DFT results

ZrSi2-type hafnium disilicide
functional: DFT (PBEsol)
formation energy: -0.7 eV/atom

NbTa₃C₄ (Cmmm, No. 65)
functional: LAK
formation energy: -0.7 eV/atom

SnSi4Ge5 (Cm)
functional: r2SCAN meta-GGA
formation energy: 0.0 eV/atom

Fe₄RbCsAs₄ (Cmmm, No. 65)
functional: SevenNet-l3i5 (machine-learned potential)
formation energy: -0.3 eV/atom

Al₃NiRhPt (P3m1, No. 156)
functional: vdW-DF-C09
formation energy: -0.8 eV/atom

Nb₂SrCa₃O₉ (P-3m1, No. 164)
functional: BLYP
remark: doubtful: it includes the strain energy of another functional's geometry
formation energy: -3.0 eV/atom

Pd₂Ni₃PtSi₂ (Pm, No. 6)
functional: r2SCAN meta-GGA
remark: doubtful: it includes the strain energy of another functional's geometry
formation energy: -0.5 eV/atom

CoPt7Ni6 (C2/m)
functional: DFT-LDA
formation energy: -0.1 eV/atom

LaLuO3 (P21/m)
functional: PW91
remark: doubtful: it includes the strain energy of another functional's geometry
formation energy: -3.5 eV/atom

tetragonal strontium zirconate (I4/mcm, No. 140)
functional: LAK
remark: doubtful: it includes the strain energy of another functional's geometry
formation energy: -3.6 eV/atom
experimental value: SrZrO3 (Pnma): formation enthalpy = -1767.3 kJ/mol (298 K)

Cr₃W₄ (C2/m, No. 12)
functional: DFT (PBE)
remark: doubtful: it includes the strain energy of another functional's geometry
formation energy: 0.1 eV/atom

Cd₅S₄Se (Cm, No. 8)
functional: AM05
remark: doubtful: it includes the strain energy of another functional's geometry
formation energy: -0.6 eV/atom

TiSnSi2O8 (Pmmm)
functional: SevenNet-0 (machine-learned potential)
formation energy: -2.4 eV/atom

NiLiO₆I (P312, No. 149)
functional: DFT (PBE)
remark: doubtful
formation energy: -0.8 eV/atom

Mo₂BiTlO₆ (Pmm2, No. 25)
functional: r2SCAN meta-GGA
formation energy: -1.6 eV/atom

SnZnSeTe (P-6m2, No. 187)
functional: DFT-LDA
formation energy: -0.1 eV/atom

Li₃InO₂ (Cmme, No. 67)
functional: MACE-MPA-0 (machine-learned potential)
remark: doubtful: it relaxed to a cell whose proportions differ from the given one's by over 8%
formation energy: -1.3 eV/atom

SrNi2Ge2 (I4/mmm)
functional: DFT (PBE)
formation energy: -0.5 eV/atom

GaSe (gallium selenide) (F-43m, No. 216)
functional: RPBE+D3
formation energy: -0.2 eV/atom
experimental value: GaSe (phase not stated): formation enthalpy = -161.2 kJ/mol

BiKGe₂O₆ (I-42m, No. 121)
functional: r2SCAN+rVV10
formation energy: -1.7 eV/atom

VZr₃Hf₂N₆ (P3m1, No. 156)
functional: PET-OMAD-S (machine-learned potential)
formation energy: -1.8 eV/atom

Fe₃MnTl₄O₈ (C2/m, No. 12)
functional: PBE+U
formation energy: -1.3 eV/atom

NbPCl (P3m1, No. 156)
functional: vdW-DF2
formation energy: -0.8 eV/atom

Pb3SnTi2O9 (Pmm2)
functional: DFT (PBEsol)
formation energy: -2.1 eV/atom

ZrSiO₄ (zirconium silicate) (F-43m, No. 216)
functional: DFT (PBE)
formation energy: -3.0 eV/atom
experimental value: ZrSiO4 (zircon, I41/amd): formation enthalpy = -2033.4 kJ/mol, or -3.5125 eV/atom (298 K)

ReAsF (P-6m2, No. 187)
functional: optB86b-vdW
formation energy: -0.2 eV/atom

CoMn₇ (Pmmm, No. 47)
functional: DFT (PBE)
formation energy: 0.0 eV/atom

PtZrGe (F-43m, No. 216)
functional: DFT-LDA
formation energy: -1.1 eV/atom

Bi₂AlGa (P3m1, No. 156)
functional: SCAN
formation energy: 0.0 eV/atom

InScN₂ (R-3m, No. 166)
functional: DFT-LDA
remark: doubtful: it includes the strain energy of another functional's geometry
formation energy: -1.1 eV/atom

TiZr₂HfSi₄ (Pmm2, No. 25)
functional: PET-OMat-S (machine-learned potential)
formation energy: -0.5 eV/atom

Mn₂PBr (R-3m, No. 166)
functional: DFT (PBEsol)
remark: doubtful: it includes the strain energy of another functional's geometry
formation energy: -0.2 eV/atom